PBE0-D3(BJ)//ωB97X-D3(BJ) gives gaseous HSCH2CH2SH (name: 1,2-ethanedithiol) a vertical ionisation energy (VIE) of 8.95 eV and an adiabatic ionization energy of 8.32 eV.
ωB97M-V//ωB97X-D3(BJ) gives gaseous RuOF2 (name: difluorooxoruthenium) (remark: not checked against measurements) a vertical ionisation energy (VIE) of 10.87 eV, an EA (vertical) of 2.20 eV, an adiabatic electron affinity (EA_a) of 2.64 eV and a vertical detachment energy of the anion of 2.91 eV.
r2SCAN-D4//ωB97X-D3(BJ) predicts that gaseous Pt(CO)4 (name: tetracarbonylplatinum) (remark: not checked against measurements) has a vertical ionisation energy (VIE) of 9.34 eV, an adiabatic EA with the anion optimized to a complex of weakly interacting fragments of 0.93 eV and an anion vertical detachment energy (anion consists of loosely bound fragments) of 1.70 eV.
PBE0-D3(BJ)//ωB97X-D3(BJ) gives gaseous SiCl(OEt) (name: chloro(ethoxo)silicon) (remark: not checked against measurements) a vertical ionisation energy (VIE) of 9.51 eV, an adiabatic ionization energy of 8.83 eV, an adiabatic electron affinity (EA_a) of 0.55 eV and a vertical detachment energy of the anion of 1.01 eV.
r2SCAN-D4//ωB97X-D3(BJ) gives gaseous Ru(dmae)2 (name: bis(2-dimethylaminoethoxo)ruthenium) (remark: not checked against measurements; a ground state's spin is unsure) a vertical ionisation energy (VIE) of 5.64 eV, an adiabatic ionization energy of 5.56 eV and an adiabatic electron affinity (EA_a) of 0.29 eV.
PBE0-D3(BJ)//ωB97X-D3(BJ) predicts that gaseous Ta(OH)3 (name: trihydroxotantalum) (remark: not checked against measurements) has a vertical ionisation energy (VIE) of 6.29 eV and an adiabatic ionization energy of 6.17 eV.
CCSD(T)//ωB97X-D3(BJ) gives gaseous RuH (name: ruthenium monohydride) (remark: not checked against measurements; not a one-electron transition, so may not be a spectrum's first strong band) a vertical ionisation energy (VIE) of 8.16 eV.
B2GP-PLYP-D3(BJ)//ωB97X-D3(BJ) gives gaseous Sn(OAc)2 (name: bis(acetato)tin) (remark: not checked against measurements) a vertical ionisation energy (VIE) of 9.24 eV, an adiabatic ionization energy of 8.79 eV, an adiabatic electron affinity (AEA) for forming the rearranged anion of 0.72 eV and a vertical photodetachment energy of the anion in its rearranged form of 1.72 eV.
B2GP-PLYP-D3(BJ)//ωB97X-D3(BJ) gives gaseous BiH3 (name: bismuth trihydride) (remark: not checked against measurements) a vertical ionisation energy (VIE) of 9.81 eV and an adiabatic ionization energy (AIE) including structural rearrangement of the cation of 8.20 eV.
r2SCAN-D4//ωB97X-D3(BJ) predicts that gaseous AlMe(OH) (name: hydroxo(methyl)aluminium) (remark: not checked against measurements) has a vertical ionisation energy (VIE) of 7.53 eV, an adiabatic ionization energy of 6.74 eV, an EA (vertical) of 0.63 eV, an adiabatic electron affinity (EA_a) of 0.88 eV and a vertical detachment energy of the anion of 1.09 eV.
r2SCAN-D4//ωB97X-D3(BJ) gives gaseous W(C6H6) (name: (benzene)tungsten) (remark: not checked against measurements; a ground state's spin is unsure) a vertical ionisation energy (VIE) of 6.03 eV, an adiabatic ionization energy of 5.99 eV, an EA (vertical) of 0.90 eV, an adiabatic electron affinity (EA_a) of 0.92 eV and a vertical detachment energy of the anion of 0.89 eV.
r2SCAN-D4//ωB97X-D3(BJ) predicts that gaseous [NbF5]2 (name: niobium pentafluoride dimer) (remark: not checked against measurements) has a vertical ionisation energy (VIE) of 13.40 eV, an adiabatic ionization energy of 12.69 eV, an EA (vertical) of 2.23 eV, an adiabatic electron affinity (EA_a) of 2.64 eV and a vertical detachment energy of the anion of 3.47 eV.